Simulation summary

PdCuZn₂ [P4/mmm], Ag substituting for Pd (AgPd), substituted fraction x = 1/8; GGA-PBEsol; density of electronic states g(E) within roughly 0.4 eV on either side of the Fermi level: 0.312 states/eV per atom
YSc₂Cu, (110)-oriented slab, film thickness ~8 Å, plane indexed on the ordered lattice, Hf replacing the outermost Sc atoms; MS0; density of electronic states g(E) within roughly 0.2 eV on either side of the Fermi level: 1.042 states/eV per atom; degree of spin polarisation around EF: -6.53 %; maximum site-projected spin moment: 0.245 μB
GaAl₆P₃As₄ [C2/m], Zn substituting for Al (ZnAl) (next to 5 As and 1 P), substituted fraction x = 1/18; GGA-PBEsol; density of electronic states g(E) within roughly 0.4 eV on either side of the Fermi level: 0.388 states/eV per atom
Ba₄SrCa₂ [R-3m]; GGA-PBEsol; bulk elastic modulus: 12 GPa
TiCo₂NiSi₂ [Pmn2₁]; MACE-MPA-0 (machine-learned potential); minimum optical phonon frequency ω_min at the Γ point (imaginary modes negative): 87.28 cm⁻¹
TiCoAl [P6₃/mmc]; GGA-PBEsol (remark: doubtful: the average over energy may be far from the value at the Fermi level itself, and can even change the other way); density of electronic states g(E) within roughly 0.4 eV on either side of the Fermi level: 0.369 states/eV per atom
Nb₂MoSe₂Te₄ [P3m1], S substituting for Se (SSe) (site 1 of 2), substituted fraction x = 1/8; HSE06 hybrid DFT (remark: doubtful: it includes the strain energy of another functional's geometry); substitutional energy: -0.07 eV
K3F2Br [Immm]; GGA-PBEsol (remark: without LO-TO splitting); highest optical phonon frequency at Γ: 224 cm⁻¹
ScPtNiGa [P-6m2]; BEEF-vdW; density of electronic states g(E) within roughly 0.2 eV on either side of the Fermi level: 0.650 states/eV per atom
SrLaIr₂Ga₂(11-20) slab [P-3m1], 8.6 Å slab; r2SCAN meta-GGA; workfunction: 3.00 eV
CeRuSn [C2/m], (010) surface, 9.5 Å film; r²SCAN+rVV10; surface energy σ: 1.42 J m⁻²
YNiZn₃(001) slab [P2₁/m], 13.0 Å slab; HSE06 hybrid DFT; workfunction: 3.27 eV
Ca3Pt4Si2 [C2/m], Ga substituting for Si, 1 in 6; TM; density of electronic states g(E) within roughly 0.4 eV on either side of the Fermi level: 0.479 states/eV per atom
Rh₄Co [R-3m]; BEEF-vdW (remark: doubtful: it includes the strain energy of another functional's geometry); formation energy per atom: 0.06 eV per atom
YSc₂N₃ [Cmcm], C substituting for N (CN) (next to 4 Sc and 1 Y), substituted fraction x = 1/18; GGA-PBEsol; substitutional energy: 4.36 eV
Ba₂CuGa₇ [Cmm2], Cd substituting for Ga (CdGa) (site 2 of 5), substituted fraction x = 1/21; GGA-PBEsol; substitutional energy: 0.45 eV
Y₄P₃Se [I4/mmm], Hf substituting for Y (HfY) (next to 5 P and 1 Se), substituted fraction x = 1/16; DFT-LDA; density of electronic states g(E) within roughly 0.4 eV on either side of the Fermi level: 0.261 states/eV per atom
Ta₃NbC₂N₂ [P3m1], neutral N-site vacancy (VN) (next to 1 Nb and 3 Ta), 32-atom supercell, referenced to the pure elements; r2SCAN meta-GGA; formation energy E_f: 2.09 eV
AgCu₃Al₆ [P3m1], Pb substituting for Al (PbAl) (site 2 of 6), substituted fraction x = 1/18; GGA-PBEsol; density of electronic states g(E) within roughly 0.4 eV on either side of the Fermi level: 0.308 states/eV per atom
BaAuCu [P-6m2], Li substituting for Au (LiAu), substituted fraction x = 1/8; HISS; density of electronic states g(E) within roughly 0.4 eV on either side of the Fermi level: 0.344 states/eV per atom
TiCrC [R3m], (11-20) surface, 5.9 Å film; MS-B86bl (remark: doubtful: it includes the strain energy of another functional's geometry); surface energy σ: 2.84 J m⁻²
Ir₂Rh(0001) slab [P-3m1], 13.2 Å slab; GGA-PBEsol; density of electronic states g(E) within roughly 0.2 eV on either side of the Fermi level: 1.247 states/eV per atom
HfNi₂As₂ [P-3m1], neutral As-site vacancy (VAs), cell size N_atoms = 30; AM05; density of electronic states g(E) within roughly 0.4 eV on either side of the Fermi level: 0.648 states/eV per atom
vanadium(III) oxide (V₂O₃) [C2/m], (100) surface plane, 9.9 Å slab; HSEsol; workfunction: 5.09 eV [measured: V2O3 (R-3c): work function = 4.9 eV (photoemission spectroscopy)]
Y₂HfN₃ [I4/mmm], La substituting for Y (LaY), substituted fraction x = 1/10; r²SCAN-L; density of electronic states g(E) within roughly 0.4 eV on either side of the Fermi level: 0.191 states/eV per atom
PbMn₂Cl₆ [P-31m]; SOGGA; net magnetization: 1.11 μ_B/atom
γ-indium monoselenide [R3m], Au substituting for In (AuIn) (site 2 of 2), doped with 12.5% gold; DFT-LDA; computed width of the largest electronic gap close to EF: 0.220 eV; computed HOMO-LUMO gap: 0.000 eV [measured: undoped InSe (rhombohedral, R3m): band gap = 1.32 eV (indirect)]
AgCu₃Al₃(11-20) slab [R3m], 4.1 Å slab; r2SCAN meta-GGA (remark: doubtful: the cells may differ in a second way, such as a distortion that only some of them made, so their differences needn't come from the stated change); density of electronic states g(E) within roughly 0.2 eV on either side of the Fermi level: 0.317 states/eV per atom
W₂AlInO₈ [P-3m1]; GGA-PBEsol; formation energy per atom: -1.77 eV per atom
SrCa2N2 [P-3m1], (11-20) surface, 9.8 Å film; r2SCAN meta-GGA; surface energy σ: 1.13 J m⁻²
SrRuAlO₆ [P312], neutral O-site vacancy (VO), 27-atom supercell, referenced to the pure elements; GGA-PBEsol; formation energy E_f: 0.90 eV
IrCoCuAl(110) slab [F-43m], 8.2 Å slab; optPBE-vdW; workfunction: 4.96 eV